Computed values

compound  symmetry  theory  remark  harmonic average of the effective mass of holes over crystal directions [m_e]
ordered W0.5Mo0.5S1.5Te0.5  #6  r2SCAN+D3(BJ)  -  0.918
Na2Sc2Ti3SnO12  R3  r2SCAN  doubtful  4.257
B3PAsSb  #8  r2SCAN  -  0.238
Na2CdSiSe4  I-42m  vdW-DF3-opt2  -  0.948
VMnAl2  #216  PBEsol  doubtful: the gap is so narrow that the bands may be inverted  0.544
Ge2Sb2S2Te3  #8  rev-vdW-DF2  -  0.403
CsAgTeCl6  #149  r2SCAN  doubtful  4.698
ordered Ga0.2Al0.8N  #82  TASK  doubtful  0.678